compound, space group, case, method, magnetization M [Bohr magnetons per atom]
NiCoIr2, "I-4m2, tetragonal", "(1 0 0) surface plane, film 5.4 angstroms in thickness", HSEsol, 0.9